Calculated properties

When an isolated pair of neutral Ne and Re atoms (lowest electronic state found, relative to the separate atoms) is calculated with scalar-relativistic MP2 (remark: not checked against measurements; lacks spin-orbit coupling, which matters here), the V(r = 1.5 Å) is 10.14 eV, the V(r = 1.6 Å) is 7.151 eV, the V(r = 1.8 Å) is 3.469 eV, the V(r = 2 Å) is 1.835 eV, the V(r = 2.2 Å) is 1.028 eV and the V(r = 2.4 Å) is 0.586 eV.

When an O atom (neighbours Zn at 2.04 Å (which has 4 O), In at 2.15 Å (5 O), In at 2.18 Å (5 O), In at 2.26 Å (6 O)) in amorphous InZnO_x (In/Zn = 1/3) (quenched sample no. 4, free of defects, convolved with a 1 eV broadening function, energies calibrated on the observed peak of ZnO) is calculated with LAK with a full core hole on r²SCAN geometries (remark: such values missed their lab check; a learned potential made the glass), the O K-edge absorption onset at a cross section of 0.25 Mb is 532.00 eV, the O K-edge absorption centroid position in the 528–548 eV window is 538.10 eV, the O K-edge XAS peak position (1st of 3 peaks) is 533.6 eV, the photon energy of O K-edge absorption peak 2 of 3 is 537.3 eV and the oxygen K-edge NEXAFS peak position (3rd peak out of 3) is 546.0 eV.

When a Ga atom (bonded to 4 O; 3.67 Å from the defect) at an O vacancy (charge +2; the missing O was bonded to 2 Ga and 1 Zn; nearest metals Zn at 1.7 Å, Ga at 2.6 Å, Ga at 2.8 Å, Ga at 3.6 Å and Ga at 3.7 Å) in low-density amorphous structure of InGaZnO₄ at 5.24 grams per cubic centimetre is calculated with DFT-r2SCAN (remark: not checked against measurements; a learned potential made the glass; includes a lasting rearrangement of the glass; without the cell's charged background, about 0.2 eV higher per unit of positive charge; with the core hole its sign may differ), the initial-state Ga 1s core-level binding energy shift relative to the Ga average in the defect-free film is 0.30 eV and the initial-state Ga 1s core-level shift (CLS) from the same atom's binding energy in the pristine structure is 0.29 eV.

We ran transition-state theory on rev-vdW-DF2//r²SCAN+rVV10 on HfI4 adsorbed on a full inhibitor layer of ethanol (bound by EtOH + OH* → C2H5O* + H2O; 5.9 per nm²) on amorphous HfO₂ surface bearing 6.7 OH groups per nm² (1.19 nm² supercell) (remark: not checked against measurements; one patch of a glass that a learned potential made; with estimated vibrations) and found that its log10 of the molecular desorption rate constant in s⁻¹ at 150 °C is 11.9.

When rutile RuO₂ is calculated with rev-vdW-DF2 (remark: open d shells are described poorly without a U), the shortest O-O interatomic distance is 2.469 Å, the minimum O-Ru distance is 1.944 Å and the shortest Ru-Ru interatomic distance is 3.117 Å.

We ran DFT-r2SCAN on interstitial H in amorphous In-Ga-Zn oxide (In:Ga:Zn = 1:2:1) (remark: a learned potential made the glass; not checked against measurements; some of its traps are shallow in r2SCAN, and may ionise in a larger cell) and found that its standard deviation σ across sites of the energy of H bound as O–H beside two trapped electrons with respect to hydridic H, both at charge -1 is 0.31 eV.

When a polar o-phase (Pca21) Hf₀.₅Zr₀.₅O₂ (100) film with 6 layers of metal ions and vacuum on both sides (P ∥ c, alternating Hf/Zr planes, 1 HF(ads)/26 Å² on each face) is calculated with one-shot HSE06 on r²SCAN+rVV10 orbitals and geometries (remark: not checked against measurements), the γ_surf (mean of both faces, relative to the crystal and free HF at 0 K) is 0.09 J m⁻², the formation energy relative to monoclinic P21/c bulk and gas-phase HF at 0 K is 89.1 meV per cation, the polymorph energy of the bulk from which the slab was cut, measured from the monoclinic (P21/c) bulk is 66.1 meV per cation and the energy of adsorption on the initially bare film, per HF (negative when energetically favoured) is -2.172 eV.

When interstitial H near the interface of pseudomorphic Al0.25Ga0.75N on GaN(0001) (2.7 Å into the GaN from interface 1, the Ga face, (0001), of GaN against Al0.25Ga0.75N, bonded to 1 Ga + 1 N at charge +1, bonded to 3 Ga at charge -1) is calculated with TASK (remark: one site in one model; the same calculation in HSE06 missed its lab check), the +1/-1 trap level above the GaN valence band edge is 2.42 eV.

We ran HSE06 on r²SCAN geometries on an O atom (of a hydroxyl; neighbours In at 2.23 Å (which has 6 O), Zn at 2.29 Å (4 O), In at 2.34 Å (6 O); H at 0.981 Å; 0.98 Å from the defect) at interstitial H (charge -1; as a hydroxyl; nearest metals In at 2.6 Å, In at 2.7 Å, In at 2.7 Å, Zn at 2.8 Å and Ga at 2.9 Å) in a-InGaZnO (In:Ga:Zn = 5:1:6) (remark: such values missed their lab check; a learned potential made the glass; metals trap two of the electrons, and in HSE06 such forms are almost never as stable as charge +1; includes a lasting rearrangement of the glass) and found that its oxygen-17 quadrupolar coupling C_Q is -4.67 MHz and its EFG asymmetry parameter η is 0.35.

When gaseous GeHMeCl2 (name: dichloro(methyl)germane) is calculated with ωB97X-D3(BJ), the Hirshfeld atomic charge of Ge is 0.40 e, the Hirshfeld charge of the lone H atom attached to the central Ge atom is -0.04 e, the Hirshfeld partial charge on the methyl (Me) ligand is -0.03 e and the partial charge per Cl atom (Hirshfeld) is -0.17 e.

When the gas-phase electron-impact dissociative ionization e + AgCl(NH₃) → AgCl⁺ + NH₃ + 2e is calculated with CCSD(T)//ωB97X-D3(BJ) (remark: not checked against measurements), the thermochemical reaction threshold ΔE(0 K) is 11.23 eV.

We ran r²SCAN+rVV10 on a Si atom (in C6H17N3Si; bonded to 3 N, and to 2 W of the surface) of reacted SiH(NMe2)3 (split into C6H18N3Si (on W) and H (on W)) on bare (110)-oriented tungsten surface (adsorbed at an areal density of 0.88/nm²) (remark: other products may be lower) and found that its length of the shortest silicon–nitrogen bond is 1.73 Å, its max. Si-N bond distance is 1.92 Å, its shortest Si(adsorbate)–W(surface) bond length is 2.61 Å, its d_max(Si–W_surf) is 2.69 Å and its height relative to the topmost heavy atom of the surface before adsorption is 2.2 Å.